Simulation summary

| compound | symmetry | case | functional | remark | surface energy σ [J m-2] |
|---|---|---|---|---|---|
| (130)-oriented Na2TeO4 surface | #60 | - | r2SCAN | - | 0.63 |
| (102)-oriented ordered ZnGe0.125Si0.875Sb2 surface | #82 | - | r2SCAN | may be polar | 0.66 |
| (023)-oriented Ga2BaTe2Se2 surface | #66 | - | r²SCAN+rVV10 | may be polar | 0.46 |
| (111)-oriented Pt7Rh16Y surface | #8 | - | r2SCAN | - | 2.25 |
| (110)-oriented antiperovskite InPr3N surface | - | - | r2SCAN | - | 1.14 |
| (112)-oriented Cu2Hf surface | #139 | - | r2SCAN | - | 2.00 |
| (120)-oriented SnHgAg2Se4 surface | #31 | - | r²SCAN+rVV10 | perhaps lowered by a distortion | 0.29 |
| (111)-oriented Co3Cu3Te2O12 surface | #199 | - | r²SCAN+U | may be polar | 1.08 |
| (01-12)-oriented SnAlSrH surface | #156 | - | r²SCAN+rVV10 | may be polar | 0.93 |
| (210)-oriented Ni4Mg2C surface | #227 | non-spin-polarized | r2SCAN | perhaps lowered by a distortion | 0.67 |
| (001)-oriented SnHgAg2SeS3 surface | #8 | - | r²SCAN+rVV10 | may be polar | 0.96 |
| (210)-oriented CdCu2Zr surface | #225 | - | r2SCAN | - | 1.85 |
| (111)-oriented cubic SrCl2 surface | - | - | r²SCAN+rVV10 | - | 0.31 |
| (20-21)-oriented NbSe surface | #194 | - | r²SCAN+rVV10 | perhaps lowered by a distortion | 0.73 |
| (21-30)-oriented TaS surface | #194 | - | r²SCAN+rVV10 | - | 0.87 |
| (102)-oriented Bi2Ba5O2 surface | #123 | - | r2SCAN | - | 0.48 |
| (110)-oriented Al2CuO4 surface | #227 | - | r2SCAN | may be polar | 1.86 |
| (100)-oriented WYSrNaO6 surface | #216 | - | r2SCAN | - | 1.03 |
| SnGe2Si | I-42d | (116) surface | PBEsol | - | 0.92 |
| (130)-oriented PtAgAsS2 surface | #36 | - | r²SCAN+rVV10 | - | 0.86 |
| (001)-oriented FeNb4P surface | #124 | - | r2SCAN | - | 2.30 |
| (121)-oriented CuPd2Ti surface | #59 | - | r2SCAN | - | 1.93 |
| Ir2Si | Pnma | (210) surface | r2SCAN | - | 2.15 |
| (110)-oriented chalcopyrite AlCuSe2 surface | - | - | r²SCAN+rVV10 | - | 0.60 |